Calculated properties

| formula | symmetry | case | theory | work function [eV] |
|---|---|---|---|---|
| Pt2ZrSi2(100) surface | P4/nmm, No. 129 | film 7.8 angstroms in thickness | DFT-r2SCAN | 4.51 |